Relaxed structures from a DFT study of interstitial H near the interface of HfO2 on GaN(0001)

They can include metastable forms and reference structures, such as a clean host or a free molecule. Learned potentials proposed many of the starting structures, and made any amorphous part.

A periodic cell (Ga150H9Hf72N150O146, net moment 1 μB), relaxed in HSE06:
527
Lattice="11.037 11.47 0 -11.92 11.47 0 0.3635 -0.1144 23.3649" pbc="T T T"
N -2.554 2.616 0.052
N 2.568 4.004 0.131
N -0.538 4.753 0.142
N -6.593 6.411 0.136
N 4.892 6.402 0.127
N -1.214 7.884 0.11
N -10.494 10.275 0.12
N 1.004 10.271 0.126
N -5.184 11.907 0.12
N 6.283 11.9 0.087
N -2.982 14.073 0.092
N -6.141 14.874 0.098
N 5.344 14.87 0.059
N 2.129 15.457 0.135
N 1.39 18.515 0.128
N -1.664 19.358 0.086
N 0.575 1.628 0.151
N 1.86 7.055 0.186
N 7.009 8.644 0.213
N -4.476 8.653 0.21
N -7.317 9.359 0.216
N 4.174 9.358 0.223
N 0.141 13.074 0.192
N -0.951 16.198 0.173
N -3.475 5.662 0.273
N -2.142 10.942 0.344
N 9.334 10.945 0.32
N -8.266 12.476 0.318
N -3.908 17.118 0.28
N 3.23 12.465 0.365
Ga 4.372 4.593 0.736
Ga 0.572 8.447 0.725
Ga -2.652 9.091 0.726
Ga 3.929 16.055 0.722
Ga 0.113 19.916 0.698
Ga -3.094 20.564 0.719
Ga -0.774 2.935 0.778
Ga -3.923 3.807 0.771
Ga 1.246 5.289 0.796
Ga -1.656 6.129 0.844
Ga 5.844 10.085 0.846
Ga -8.69 10.619 0.751
Ga 2.809 10.609 0.771
Ga -3.427 12.324 0.828
Ga 8.046 12.332 0.785
Ga -1.193 14.385 0.829
Ga -4.372 15.273 0.796
Ga 0.82 16.752 0.795
Ga -2.087 17.598 0.831
Ga 3.575 7.633 0.916
Ga -5.633 10.096 0.852
Ga -6.535 13.115 0.86
Ga 4.956 13.111 0.863
Ga -9.679 13.701 0.893
Ga 1.814 13.686 0.913
Ga 3.087 19.085 0.901
Ga -4.847 6.879 0.955
Ga -11.815 11.421 0.973
Ga -0.326 11.397 0.995
Ga -5.284 18.34 0.956
N -3.902 3.826 2.747
N 4.444 4.586 2.732
N 0.518 8.403 2.722
N -2.594 9.145 2.727
N -8.746 10.683 2.747
N 8.031 12.243 2.75
N 4.006 16.053 2.717
N 0.071 19.874 2.705
N -3.034 20.616 2.722
N -0.802 3.013 2.767
N 1.352 5.327 2.764
N -1.703 6.113 2.79
N 3.586 7.63 2.84
N -5.653 9.984 2.801
N 5.832 9.983 2.801
N 2.738 10.676 2.764
N -3.449 12.241 2.781
N -6.547 13.02 2.796
N 4.942 13.022 2.796
N -9.65 13.736 2.826
N 1.83 13.734 2.844
N -1.244 14.477 2.797
N -4.345 15.292 2.768
N 0.915 16.799 2.763
N -2.144 17.582 2.785
N 3.132 19.101 2.822
N -4.813 6.867 2.854
N -11.852 11.433 2.871
N -0.37 11.424 2.89
N -5.253 18.333 2.858
Ga -2.572 2.546 3.402
Ga 2.693 4.069 3.406
Ga -0.395 4.806 3.41
Ga -3.46 5.595 3.43
Ga 4.892 6.34 3.445
Ga 1.801 7.11 3.406
Ga -1.25 7.905 3.387
Ga -4.345 8.676 3.414
Ga 7.136 8.674 3.415
Ga -7.425 9.43 3.401
Ga 4.065 9.428 3.413
Ga 0.99 10.15 3.431
Ga -10.497 10.153 3.412
Ga -2.163 10.917 3.421
Ga 9.314 10.922 3.405
Ga -5.215 11.755 3.432
Ga 6.275 11.752 3.425
Ga -8.312 12.46 3.41
Ga 3.175 12.456 3.41
Ga -3.018 14.017 3.427
Ga -6.127 14.812 3.401
Ga 5.36 14.813 3.391
Ga 2.256 15.54 3.4
Ga -0.835 16.279 3.409
Ga -3.899 17.065 3.44
Ga 4.446 17.813 3.426
Ga 1.35 18.584 3.401
Ga -1.694 19.375 3.384
Ga 0.502 1.763 3.456
Ga 0.065 13.225 3.47
N 5.369 14.781 5.346
N 0.502 1.764 5.399
N -2.574 2.529 5.367
N 2.708 4.062 5.368
N -0.383 4.818 5.375
N -3.462 5.593 5.379
N 4.914 6.348 5.388
N 1.819 7.11 5.372
N -1.258 7.888 5.354
N 7.135 8.646 5.373
N -4.343 8.65 5.368
N -7.432 9.406 5.359
N 4.054 9.406 5.369
N 0.961 10.161 5.382
N -2.148 10.926 5.372
N 9.33 10.927 5.361
N -5.22 11.714 5.376
N 6.267 11.711 5.368
N -8.316 12.461 5.362
N 3.168 12.46 5.36
N 0.059 13.234 5.408
N -3.022 14.003 5.388
N -6.118 14.78 5.358
N 2.268 15.536 5.36
N -0.828 16.288 5.374
N -3.909 17.061 5.393
N 4.472 17.824 5.37
N 1.371 18.582 5.364
N -1.703 19.356 5.355
N 0.514 21.631 5.37
Ga 2.279 2.269 5.993
Ga -0.815 3.043 6.029
Ga 4.472 4.569 6.009
Ga 1.381 5.328 6.016
Ga -1.693 6.107 6.006
Ga -4.797 6.87 6.002
Ga 6.677 6.87 6.02
Ga 3.589 7.628 6.005
Ga 0.498 8.383 6.015
Ga -2.581 9.148 6.022
Ga 8.894 9.151 6.021
Ga -5.669 9.921 5.994
Ga 5.814 9.922 6.003
Ga -8.757 10.676 5.992
Ga 2.73 10.674 6
Ga -0.377 11.436 5.997
Ga 11.098 11.437 5.991
Ga -3.454 12.208 6.012
Ga 8.027 12.209 6.008
Ga -6.549 12.986 5.982
Ga 4.937 12.982 5.968
Ga 1.841 13.74 5.98
Ga -1.258 14.514 6.035
Ga -4.354 15.274 6.011
Ga 7.138 15.275 5.992
Ga 4.037 16.042 5.985
Ga 0.936 16.8 6.004
Ga -2.139 17.575 6.011
Ga 3.142 19.096 5.99
Ga 0.054 19.854 6.012
N 2.285 2.254 7.943
N -5.672 9.903 7.942
N -8.762 10.665 7.941
N 2.725 10.669 7.946
N -0.376 11.449 7.946
N 11.097 11.444 7.947
N -6.537 12.964 7.926
N 4.948 12.959 7.907
N 1.844 13.734 7.925
N 7.148 15.265 7.944
N 4.05 16.033 7.926
N -0.804 3.042 8.001
N 4.48 4.56 7.955
N 1.388 5.323 7.984
N -1.697 6.101 7.967
N -4.798 6.864 7.962
N 6.668 6.866 7.983
N 3.592 7.62 7.964
N 0.487 8.382 7.968
N -2.58 9.147 7.978
N 8.892 9.15 7.98
N 5.808 9.908 7.952
N -3.449 12.187 7.964
N 8.031 12.188 7.962
N -1.251 14.513 8.007
N -4.353 15.26 7.968
N 0.94 16.792 7.971
N -2.146 17.564 7.974
N 3.14 19.082 7.951
N 0.046 19.846 7.973
Ga 3.183 12.462 8.533
Ga 5.368 14.739 8.527
Ga 2.292 15.511 8.544
Ga 0.53 1.741 8.593
Ga 2.726 4.033 8.583
Ga -0.383 4.844 8.635
Ga -3.465 5.59 8.578
Ga 4.896 6.338 8.624
Ga 1.827 7.124 8.597
Ga -1.274 7.875 8.648
Ga -4.346 8.65 8.619
Ga 7.125 8.655 8.636
Ga -7.433 9.394 8.575
Ga 4.051 9.401 8.602
Ga 0.948 10.176 8.563
Ga -2.116 10.919 8.626
Ga 9.356 10.922 8.637
Ga -5.226 11.679 8.571
Ga 6.256 11.681 8.582
Ga -8.296 12.45 8.551
Ga 0.095 13.215 8.586
Ga -3.031 13.97 8.577
Ga 8.455 13.969 8.574
Ga -6.133 14.742 8.58
Ga -0.825 16.312 8.637
Ga -3.921 17.059 8.586
Ga 4.47 17.813 8.585
Ga 1.379 18.578 8.593
Ga -1.726 19.344 8.638
Ga 0.5 21.644 8.563
N 2.742 3.993 10.527
N -3.483 5.577 10.528
N 1.809 7.132 10.549
N -7.442 9.383 10.524
N 0.943 10.191 10.496
N -5.209 11.65 10.514
N 6.268 11.663 10.526
N -8.259 12.427 10.484
N 3.207 12.465 10.456
N -3.034 13.945 10.547
N 8.456 13.944 10.542
N -6.142 14.716 10.524
N 5.376 14.714 10.451
N 2.331 15.495 10.482
N -3.947 17.043 10.534
N 0.494 21.647 10.503
N 0.555 1.744 10.568
N -0.387 4.852 10.634
N 4.863 6.32 10.596
N -1.281 7.869 10.612
N -4.352 8.653 10.57
N 7.116 8.661 10.589
N 4.043 9.407 10.559
N -2.086 10.92 10.586
N 9.382 10.924 10.605
N 0.127 13.227 10.557
N -0.815 16.317 10.648
N 4.449 17.803 10.551
N 1.358 18.565 10.573
N -1.735 19.335 10.596
Ga -4.382 15.243 11.046
Ga 7.111 15.244 11.032
Ga -0.805 3.026 11.059
Ga 1.451 5.297 11.131
Ga -4.8 6.869 11.13
Ga 6.656 6.878 11.139
Ga 0.486 8.44 11.123
Ga -8.767 10.665 11.089
Ga 2.714 10.706 11.084
Ga -3.462 12.121 11.135
Ga -9.556 13.676 11.13
Ga 1.933 13.723 11.116
Ga -1.246 14.486 11.058
Ga 4.094 15.981 11.13
Ga 1.032 16.731 11.133
Ga 0.028 19.888 11.105
Ga 4.466 4.51 11.246
Ga 3.562 7.646 11.21
Ga -5.7 9.908 11.219
Ga -0.33 11.441 11.245
Ga 8.007 12.137 11.161
Ga -6.504 12.923 11.176
Ga 4.96 12.951 11.15
Ga 3.128 19.096 11.161
Ga -1.77 6.112 11.315
Ga -2.592 9.149 11.327
Ga 8.879 9.145 11.335
Ga 5.782 9.934 11.273
Ga 11.14 11.434 11.26
Ga -2.223 17.578 11.291
O -0.897 2.804 12.917
O 1.996 5.403 12.872
H -2.641 9.242 12.883
H 8.87 9.242 12.891
O -8.894 10.797 12.91
O 2.511 11.008 12.87
O -1.322 14.237 12.9
O -4.418 15.135 12.916
O 7.07 15.148 12.893
O 1.635 16.71 12.947
O -5.019 6.835 12.976
O 6.405 6.871 12.986
O 0.668 8.623 12.996
O -3.57 12.041 13.046
O -6.422 12.613 12.999
O 4.927 12.736 12.95
O -9.408 13.453 13.009
O 2.065 13.83 13.009
O 4.384 15.688 12.957
O 2.963 19.275 13.041
O 0.179 20.033 12.984
O -2.199 6.226 13.11
O 3.436 7.899 13.096
O -5.825 9.871 13.08
O 5.709 9.927 13.137
O -11.542 11.534 13.137
O -0.096 11.549 13.114
O 7.881 12.1 13.084
O -7.214 15.699 13.093
O -2.676 17.704 13.063
Hf 1.59 7.033 13.883
Hf -3.113 13.902 13.87
Hf 8.36 13.945 13.908
Hf 1.127 18.478 13.904
Hf 0.688 2.006 13.971
Hf 0.26 13.4 13.962
Hf -4.98 5.079 14.1
Hf -6.331 7.989 14.138
Hf -7.975 12.217 14.082
Hf -5.46 16.573 14.058
Hf 5.173 8.085 14.214
Hf 3.482 12.289 14.152
Hf -10.349 10.13 14.299
Hf 1.23 10.194 14.344
Hf 2.935 15.816 14.357
Hf -4.659 11.065 14.512
Hf 6.934 11.1 14.633
O 4.314 17.479 14.62
O -0.021 6.017 14.734
O 4.815 6.148 14.726
O -0.47 17.43 14.683
O 1.583 3.593 14.856
Hf 3.655 4.379 14.866
Hf -2.015 6.145 15.038
O -4.697 9.011 14.991
O 6.856 8.997 15.033
O -2.878 15.533 15.001
Hf -2.478 17.65 14.997
O -2.647 4.143 15.062
O 3.085 10.477 15.185
O 1.429 12.286 15.161
O 1.033 14.883 15.176
O -1.123 1.903 15.332
O -8.679 10.677 15.335
O -1.499 13.293 15.335
O -4.274 13.159 15.415
O 3.54 13.988 15.448
O 2.008 17.384 15.433
O 2.468 6.016 15.46
O 1.432 8.333 15.528
O 5.136 11.857 15.549
O -10.588 12.423 15.536
O 7.262 13.183 15.492
O -8.034 13.738 15.527
O 0.971 19.739 15.47
O -4.038 6.339 15.647
O -6.353 11.676 15.559
O -4.474 17.56 15.578
O -0.222 10.184 15.749
O -6.258 15.478 15.666
O 8.583 10.795 15.847
O 5.563 15.557 15.809
O -0.689 21.549 15.753
O -7.315 8.415 15.902
O -3.03 10.713 15.921
O 4.289 8.432 16.154
O -2.253 19.385 16.198
Hf 0.786 4.873 16.253
O -1.793 7.887 16.317
Hf 0.274 16.416 16.328
Hf -3.641 8.895 16.646
Hf 7.948 9.021 16.687
Hf -1.221 11.687 16.665
Hf 10.621 11.769 16.666
Hf -5.968 13.601 16.702
Hf 5.582 13.669 16.707
O -1.322 5.074 16.849
O -1.972 16.75 16.849
Hf -2.056 3.086 16.896
Hf -7.384 10.282 16.907
Hf 4.223 10.421 16.865
Hf -2.572 14.645 16.856
O 2.681 4.226 17.038
Hf 2.086 13.652 17.006
Hf 2.98 7.194 17.057
Hf 0.026 8.628 17.149
Hf -9.463 13.569 17.128
Hf 2.522 18.655 17.068
O 6.258 10.197 17.167
Hf -0.475 20.04 17.161
O 0.217 3.22 17.269
O -5.353 9.948 17.291
O 1.997 15.754 17.32
O 4.181 17.348 17.343
Hf -4.833 5.384 17.39
O 4.633 5.902 17.358
O -4.468 14.977 17.399
O 0.714 6.514 17.508
O 0.376 12.713 17.536
Hf -5.267 16.997 17.457
O 0.289 18.067 17.507
O 7.126 14.905 17.589
O -0.585 15.113 17.618
O -8.34 11.961 17.743
O 3.082 11.97 17.737
O 6.998 7.528 17.867
O 2.033 8.894 17.931
O 1.575 20.428 17.866
O 1.02 0.954 18.017
O -4.873 7.498 18.003
H -5.78 7.853 18.029
O 9.469 12.913 18.024
O -2.156 12.957 17.997
O -0.861 10.251 18.139
O 3.957 14.257 18.124
O -1.286 21.668 18.149
O -7.544 14.189 18.199
O -5.663 12.408 18.348
O 5.664 12.387 18.355
O -3.038 6.096 18.548
Hf -1.07 5.856 18.744
O -3.265 9.48 18.689
O 8.213 9.618 18.701
Hf 3.788 4.649 18.796
Hf 3.355 16.162 18.795
Hf -1.585 17.079 18.845
O -3.558 17.219 18.846
O 4.426 9.879 18.867
O -7.115 10.255 19.022
O 2.998 6.651 19.105
O -0.801 7.82 19.135
O 2.503 18.067 19.133
O -1.562 19.108 19.086
Hf 0.074 2.321 19.21
Hf -5.033 10.599 19.209
Hf 6.399 10.571 19.191
Hf -0.413 13.756 19.198
O -6.11 16.253 19.247
O 1.994 3.242 19.321
O 5.429 16.3 19.25
O -1.282 3.915 19.416
O 1.598 14.329 19.373
Hf -7.506 12.415 19.649
Hf 3.911 12.57 19.637
Hf -8.556 8.917 19.688
O -1.845 15.213 19.671
Hf -3.967 19.071 19.711
Hf -3.604 7.597 19.848
Hf 2.868 8.948 19.765
Hf -1.772 10.436 19.934
Hf 9.688 10.53 19.923
O -0.456 12.004 20.254
O -0.124 0.64 20.396
O 6.475 8.91 20.432
O 2.386 10.74 20.399
O -3.454 11.621 20.432
O 7.932 11.672 20.419
O -5.065 8.907 20.451
O -9.065 10.674 20.488
O 5.139 13.958 20.703
O -6.045 11.513 20.841
O 5.311 11.528 20.769
O -6.305 13.913 20.754
O 0.913 19.388 20.799
O -1.545 6.018 20.923
O 1.435 7.979 20.947
O 3.415 16.148 20.944
O 3.838 4.691 20.956
O -2.404 8.71 21.014
O 0.793 16.597 20.956
O -2.85 20.256 20.99
O 1.225 5.269 21.111
O -7.457 7.903 21.1
O 4.056 7.946 21.107
O -9.052 13.034 21.111
O -1.897 17.412 21.059
O -4.611 6.445 21.211
O 7.538 14.951 21.21
Hf -5.761 15.825 21.152
Hf 5.694 15.852 21.162
O -5.032 17.923 21.166
O -0.72 21.355 21.186
O 0.113 2.922 21.257
Hf -0.554 7.843 21.324
O -0.312 9.877 21.286
O 2.515 12.977 21.308
O -0.299 14.262 21.319
O -3.956 14.919 21.292
Hf -1.07 19.321 21.283
Hf 2.159 17.906 21.381
Hf 2.089 3.425 21.455
Hf 2.694 6.465 21.491
Hf -4.711 12.824 21.539
Hf 6.692 12.816 21.509
Hf 1.643 14.816 21.468
Hf -1.48 4.049 21.577
Hf -10.477 11.426 21.599
Hf 1.011 11.443 21.624
Hf -1.902 15.438 21.697
Hf -5.747 8.039 22.119
Hf 5.819 8.014 22.06
H -3.233 5.785 22.651
H -1.689 10.843 22.699
H 9.79 10.839 22.675
H -7.924 12.47 22.669
H 3.536 12.459 22.715
H -3.661 17.232 22.655
